HSE06 with spin-orbit coupling run on rock-salt ThC [Fm-3m] finished: HSE06+SOC band gap = 0.00 eV, signed inversion gap at the HSE06 level (positive if normal, negative if inverted) = -1.89 eV, topological gap (HSE06) = 0.00 eV
HSE06 with spin-orbit coupling run on PtI4 [Cmmm] finished: HSE06+SOC band gap = 0.00 eV, signed inversion gap at the HSE06 level (positive if normal, negative if inverted) = 0.32 eV, topological gap (HSE06) = 0.00 eV
HSE06 with spin-orbit coupling run on AgBiTe2 [R-3m] finished: HSE06+SOC band gap = 0.15 eV, signed inversion gap at the HSE06 level (positive if normal, negative if inverted) = 0.54 eV, topological gap (HSE06) = 0.00 eV
HSE06 with spin-orbit coupling run on Pb2SbCl [R-3m] finished: HSE06+SOC band gap = 0.00 eV, topological gap (HSE06) = 0.00 eV
HSE06 with spin-orbit coupling run on Bi2Sn2PoTe4 [P-3m1] finished: HSE06+SOC band gap = 0.00 eV, signed inversion gap at the HSE06 level (positive if normal, negative if inverted) = -0.35 eV, topological gap (HSE06) = 0.00 eV
HSE06 with spin-orbit coupling run on CuW2N3 [P6_3/mmc] finished: HSE06+SOC band gap = 0.00 eV
HSE06 with spin-orbit coupling run on kawazulite (Bi2Te2Se) finished: HSE06+SOC band gap = 0.30 eV, signed inversion gap at the HSE06 level (positive if normal, negative if inverted) = -0.41 eV, topological gap (HSE06) = 0.30 eV
HSE06 with spin-orbit coupling run on TlBiTe2 [R-3m] finished: HSE06+SOC band gap = 0.06 eV, signed inversion gap at the HSE06 level (positive if normal, negative if inverted) = -0.29 eV, topological gap (HSE06) = 0.00 eV
HSE06 with spin-orbit coupling run on Ta3SbS4Cl2 [C2/m] finished: HSE06+SOC band gap = 0.19 eV, topological gap (HSE06) = 0.19 eV
HSE06 with spin-orbit coupling run on RbLi2Au3Bi2 [R-3m] finished: HSE06+SOC band gap = 0.00 eV, signed inversion gap at the HSE06 level (positive if normal, negative if inverted) = -0.71 eV
HSE06 with spin-orbit coupling run on ordered BiI0.5Br0.5 [C2/m] finished: HSE06+SOC band gap = 0.04 eV, signed inversion gap at the HSE06 level (positive if normal, negative if inverted) = -0.23 eV, topological gap (HSE06) = 0.04 eV
HSE06 with spin-orbit coupling run on NaHgAs [P4/nmm] finished: HSE06+SOC band gap = 0.00 eV, signed inversion gap at the HSE06 level (positive if normal, negative if inverted) = -0.21 eV
HSE06 with spin-orbit coupling run on Ag3O [P-31m] finished: HSE06+SOC band gap = 0.04 eV, signed inversion gap at the HSE06 level (positive if normal, negative if inverted) = 0.58 eV, topological gap (HSE06) = 0.00 eV
HSE06 with spin-orbit coupling run on LaBiOSe2 [P4/nmm] finished: HSE06+SOC band gap = 0.46 eV, signed inversion gap at the HSE06 level (positive if normal, negative if inverted) = 3.34 eV, topological gap (HSE06) = 0.00 eV
HSE06 with spin-orbit coupling run on BaMg2PbH2 [P-3m1] finished: HSE06+SOC band gap = 0.00 eV, signed inversion gap at the HSE06 level (positive if normal, negative if inverted) = 0.75 eV, topological gap (HSE06) = 0.00 eV
HSE06 with spin-orbit coupling run on Tl5BiO4 [C2/m] finished: HSE06+SOC band gap = 0.00 eV, signed inversion gap at the HSE06 level (positive if normal, negative if inverted) = -0.14 eV
HSE06 with spin-orbit coupling run on CaBiI2 [R-3m] finished: HSE06+SOC band gap = 0.24 eV, topological gap (HSE06) = 0.24 eV
HSE06 with spin-orbit coupling run on Mg3PbO [Pm-3m] finished: HSE06+SOC band gap = 0.00 eV, signed inversion gap at the HSE06 level (positive if normal, negative if inverted) = -0.75 eV, topological gap (HSE06) = 0.00 eV
HSE06 with spin-orbit coupling run on CaLa2ThAs4 [P4/mmm] finished: HSE06+SOC band gap = 0.00 eV, topological gap (HSE06) = 0.00 eV
HSE06 with spin-orbit coupling run on BiPoI [P-3m1] finished: HSE06+SOC band gap = 0.00 eV, signed inversion gap at the HSE06 level (positive if normal, negative if inverted) = -0.29 eV, topological gap (HSE06) = 0.00 eV